rhombohedral Pb2CdSnTe4 (No. 160), +1% uniaxial deformation along [0001]
functional: DFT (r2SCAN)
remark: doubtful: the cell may not be fully relaxed
lowest optical phonon at the zone centre (negative if imaginary): 17.49 cm⁻¹

tetragonal ZnZrBi (No. 129)
functional: DFT (PBEsol)
volume: 22.0 Å³ per atom